DFT results

Crystal  Symmetry  System  experiment  Functional  Remark  Result
MgCuAs  P4/nmm  Ni substituting for Cu, 1 in 8  -  DFT-PBE  doubtful  electronic density of states near the Fermi level (within about 0.4 eV) 0.169 states/eV per atom
cubic InP (1 1 0) surface  F4̄3m  d_slab = 12.6 Å  surface energy = 0.86 J/m² ((110) face, fracture surface energy)  PET-OMat-S (machine-learned potential)  -  surface energy 0.6 J/m^2
zinc-blende GaSb  F-43m  (110) surface, 4.3 Å film  electron affinity = 4.06 eV (single crystal, (110) face, photoelectric threshold minus gap)  DFT-PBE  -  CBM depth below vacuum 3.6 eV
Cs2Ga2Br3Cl3  Fmm2  (110) surface, 15.0 Å film  -  DFT-PBEsol  -  nearest-neighbor distance averaged over all atoms 2.698 angstrom; film thickness (nucleus to nucleus) 14.86 angstrom; shortest nearest-neighbor distance 2.280 angstrom
BaF₆Ge (112̄0) surface  R3̄m  d_slab = 11.2 Å  -  PBE+D3  -  CBM depth below vacuum 3.6 eV
InGaAlAs3  Pm  -  -  PBE+D3  doubtful: it includes the strain energy of another functional's geometry  ΔHf -0.3 eV per atom
Si₂Sn (1 0 0) surface  I4̄m2  6.2-Å-thick slab passivated with hydrogen  -  HSE06@PBE  -  CBM depth below vacuum 3.3 eV
half-Heusler TaFeSb  F-43m  (110) surface, 10.5 Å film  -  DFT-PBEsol  doubtful  work function 4.3 eV
dhcp Al (0001) surface  -  d_slab = 11.8 Å  -  SCAN  doubtful  electronic density of states near the Fermi level (within about 0.2 eV) 0.461 states/eV per atom
CdIMgP  P3m1  As_{P}, (0001) biaxial strain ε∥ = -1% (ordered-cell indexing), 1 of 9 sublattice sites  -  DFT (LDA)  doubtful: it includes the strain energy of another functional's geometry  substitution energy 0.1 eV
MnNi₂P₂Sc  Pmc2₁  -  -  PET-OMat-S (machine-learned potential)  -  K0 124 GPa
tetragonal HfO₂ (1 0 0) surface  -  d_slab = 8.9 Å  HfO2 (phase not stated): electron affinity = 2.5 eV  DFT (LDA)  -  CBM depth below vacuum 2.2 eV